AgCuZnAl [P4mm] was studied in MS-PBEl, where its heat of formation equals -0.15 eV atom⁻¹.